Computed values

KAuS5 in Ibam, (110) surface, ending in 2 S over half a plane of K and S; DFT-r2SCAN; surface energy per unit area 0.15 J m⁻²
Ge1 In2 Te1 in No. 122, (001) face, top layer half a layer of In, then GeTe; r²SCAN+rVV10; surface energy per unit area 0.70 J m⁻²